Calculated properties

- pristine Cu(111) against a methylated amorphous SiO2 model of SiOCH bearing 2.8 Si-CH3 and 1.4 OH groups per nm², initial uptake of RuO4 after the inhibitor ethanethiol (100 Pa; a layer with a one-molecule gap in each cell wherever it stays), precursor at 10 Pa: transition-state theory on r2SCAN+rVV10 (no better than guessing on published processes) (remark: this method missed its lab check on sticking probabilities; first steps on ideal surfaces, not a film's selectivity; one patch of a glass that a learned potential made; the slab may have a lower form; this approach missed its lab check on selectivity) log10 of the relative uptake rate on Cu(111) versus SiOCH at 150 °C 13.2